First-principles data

## In4Ga2SeS5, sheet
PET-MAD-S 1.6 (machine-learned potential) results
ΔE_mix vs. isostructural 2D In2GaSe3 and 2D In2GaS3: 0.778 meV atom⁻¹